DFT results

Formula, System, Functional, Result
HF-adsorbed hydroxylated β-Ga₂O₃(010) (1.5 HF/nm² on a surface with 5.8 terminal and 5.8 bridging OH/nm²), 1.37 nm² supercell, r2SCAN+rVV10, mean Bader charge before the modification (surface Ga bonded to 1 F of the added atoms) 2.00 e; mean Bader charge after the modification (surface Ga bonded to 1 F of the added atoms) 2.08 e; mean length of the intact back bonds to O before the modification (surface Ga bonded to 1 F of the added atoms) 1.937 Å; mean length of the intact back bonds to O after the modification (surface Ga bonded to 1 F of the added atoms) 1.976 Å
H-terminated Si(111) (one H per top Si atom) with 0.9 H per nm² replaced by F, 1.15 nm² supercell, r2SCAN+rVV10, mean Bader charge before the modification (surface Si bonded to 1 F of the added atoms) 0.67 e; mean Bader charge after the modification (surface Si bonded to 1 F of the added atoms) 0.79 e; mean length of the intact back bonds to Si before the modification (surface Si bonded to 1 F of the added atoms) 2.346 Å; mean length of the intact back bonds to Si after the modification (surface Si bonded to 1 F of the added atoms) 2.346 Å